Simulation summary

At the PBEsol level, tetragonal AlCo5 (P4/mmm) shows an elastic constant C13 of 200.4 GPa, an elastic constant C33 of 249.3 GPa, an elastic constant C44 of 168.4 GPa, a largest spin moment on one atom of 1.725 μB, a Poisson's ratio (Hill average) of 0.311 and a longitudinal speed of sound in a polycrystal of 6.381 km/s.